DFT results

amorphous InGaZnO4, Ga atom (bonded to 5 O; 3.51 Å from the defect) at interstitial H (charge -1; as a hydroxyl; nearest metals Ga at 2.3 Å, Ga at 2.4 Å, Zn at 2.4 Å, In at 2.6 Å and Zn at 2.7 Å)
functional: HSE06 on r2SCAN geometries
remark: such values missed their lab check; a learned potential made the glass; it may ionize in a larger cell; metals trap two of the electrons, and in HSE06 such forms are almost never as stable as charge +1; includes a lasting rearrangement of the glass
quadrupole coupling C_Q of ⁷¹Ga: 15.4 MHz

amorphous In-Ga oxide (In:Ga = 1:1), Ga atom (bonded to 4 O at 1.86 to 1.90 Å), defect-free, quenched sample 2
functional: HSE06 on r2SCAN geometries
remark: such values missed their lab check; a learned potential made the glass
quadrupole coupling C_Q of ⁷¹Ga: -10.6 MHz

a-Ga2O3, Ga atom (bonded to 4 O; 3.82 Å from the defect) at interstitial H (charge -1; as a hydroxyl; nearest metals Ga at 2.6 Å, Ga at 2.6 Å, Ga at 2.8 Å, Ga at 2.9 Å and Ga at 3.1 Å)
functional: LAK on r2SCAN geometries
remark: such values missed their lab check; a learned potential made the glass; metals trap two of the electrons, and in HSE06 such forms are almost never as stable as charge +1; includes a lasting rearrangement of the glass
quadrupole coupling C_Q of ⁷¹Ga: -3.3 MHz